Calculated properties

crystal, space group, method, density of states within about 0.4 eV of the Fermi level [states/eV per atom]
Re₃TaS₅Te₃, P3m1, HSE06+D3(BJ), 0.539